First-principles data

crystal	space group	system	method	remark	result
Nb15Ti	Pm-3m	neutral Nb monovacancy (site 1 of 4), supercell of 32 atoms	DFT (PBEsol)	-	D(E) averaged from about 0.4 eV below to about 0.4 eV above E_F 1.304 states/eV per atom
TiZr2C	P-6m2	-	r2SCAN+SOC	doubtful: the average over energy may be far from the value at the Fermi level itself, and can even change the other way	D(E) averaged from about 0.4 eV below to about 0.4 eV above E_F 0.764 states/eV per atom
Ta2Nb2Se3S3	Pm	-	BEEF-vdW	-	D(E) averaged from about 0.4 eV below to about 0.4 eV above E_F 0.457 states/eV per atom; mixing enthalpy with respect to Pm Nb4Se3S3 and Pm Ta4Se3S3 -5.517 meV per atom
Al6Ni5Pt	Pmmm	neutral Ni monovacancy (site 3 of 3), supercell of 24 atoms	DFT-LDA	-	D(E) averaged from about 0.4 eV below to about 0.4 eV above E_F 0.395 states/eV per atom